Computed values

We ran PBEsol on C₂S₅SeTl₄ (No. 5) (remark: doubtful) and found that its CBM effective mass is 0.75 m0. When a neutral vacancy on the S sublattice (VS) (site 3 of 10) in niobium tungsten sulfide (NbW₄S₁₀) (No. 8) (calculated in a cell of 30 atoms) is calculated with GFN1-xTB (tight binding), the density of states N(E) averaged over approximately EF ± 0.4 eV is 0.399 states/eV per atom. When potassium scandium bismuth selenide (K₂Sc₂Bi₂Se) (No. 139) is calculated with HLE17, the density of states N(E) averaged over approximately EF ± 0.4 eV is 0.303 states/eV per atom. When an Al atom occupying a B lattice site (AlB) (9-fold site) in barium palladium boride (Ba₂Pd₅B₄) (No. 12) (1 in every 12 substituted) is calculated with r²SCAN, the density of states N(E) averaged over approximately EF ± 0.4 eV is 0.296 states/eV per atom. We ran r²SCAN on a neutral vacancy on the In sublattice (VIn) (site 5 of 8) in As₃In₈PSb₄ (No. 6) (calculated in a cell of 32 atoms) and found that its mean radial displacement of the defect's first coordination shell (positive outward) is -0.654 Å and its maximum atomic displacement in the host lattice is 2.394 Å. When the Hf-Pd compound Hf₅Pd₃ (No. 123) is calculated with PBEsol, the elastic stiffness c33 is 182.3 GPa, the elastic stiffness c44 is 69.78 GPa, the ν_VRH is 0.346, the aggregate compressional wave velocity VP is 3.984 km/s, the transverse acoustic velocity vT in polycrystalline form is 1.935 km/s and the ΘD (elastic) is 244.3 K. We ran HSE06 on InGaAs2 (Cmmm) and found that its V/N is 27.1 Å³ per atom. We ran PBEsol on a neutral Ga-on-Cu antisite (GaCu) in copper gallium tin oxide (CuGaSn₂O₆) (No. 146) (calculated in a cell of 40 atoms) (remark: doubtful: the average over energy may be far from the value at the Fermi level itself, and can even change the other way) and found that its density of states N(E) averaged over approximately EF ± 0.4 eV is 0.161 states/eV per atom.